Calculated properties

r2SCAN meta-GGA run on tetragonal AlY2LaN (P4/mmm) finished: cell volume per atom = 23.4 Å3/atom
r2SCAN meta-GGA run on hexagonal PbAgSm (P63mc) finished: Bader partial charge averaged over Sm sites = 1.50 e, Bader partial charge averaged over Ag sites = -0.65 e, Bader partial charge averaged over Pb sites = -0.85 e
r2SCAN+rVV10 shifted to the HSE06 gap run on RbCuRuCl6 (C2) finished: n∞ = 2.09, high-frequency dielectric constant = 4.36, double refraction at long wavelengths = 0.433, 589 nm birefringence = 1.427, photon energy at which the direct absorption coefficient reaches 1 μm⁻¹ = 1.80 eV, theoretical absorption edge offset above Eg = 0.06 eV
r2SCAN meta-GGA run on orthorhombic Rh2YLa (Amm2) finished: partial DOS of La 5d states at EF per eV and La atom = 0.25, partial DOS of La 4f states at EF per eV and La atom = 0.027, partial DOS of Y 4d states at EF per eV and Y atom = 0.22, partial DOS of Rh 4d states at EF per eV and Rh atom = 0.14
r2SCAN+rVV10 run on monoclinic C8H16N2O2S2 (P21/c) finished: H–O nearest-neighbor distance = 0.99 angstrom, H–N nearest-neighbor distance = 1.02 angstrom, C–H nearest-neighbor distance = 1.09 angstrom, C–N nearest-neighbor distance = 1.32 angstrom, C–S nearest-neighbor distance = 1.67 angstrom
r2SCAN meta-GGA run on tetragonal In4Pd2Rh (I4/mmm) finished: imaginary part of the dielectric constant due to interband transitions at 3 eV = 11, imaginary part of the dielectric constant due to interband transitions at 5 eV = 7.3
r2SCAN+U run on monoclinic CuAg2P2O7 (C2/c) finished: total magnetic moment per atom = 0.00 μB/atom
r2SCAN meta-GGA run on tetragonal Pd3FeSc4 (P4/mmm) (remark: metallic, and in good metals electrons carry most of the heat) finished: bulk/shear modulus ratio = 3.32, longitudinal sound velocity = 4.61 km/s, transverse acoustic velocity = 2.14 km/s, mean acoustic wave velocity = 2.41 km/s, T_Debye = 276 K, lower limit of lattice thermal conductivity = 0.73 W/m·K